## Na2 S2 Se2 Si1 Zn1 [Fmm2], +1.2% isotropic strain within the (010) plane
LDA results
calculated minimum vertical band gap: 1.339 eV

## Hg1 Mg2 Se8 Zn5 [P3m1], ε_[11$\bar{2}$0] = +1.5%, uniaxial
DD-RSH-CAM results
calculated minimum vertical band gap: 1.997 eV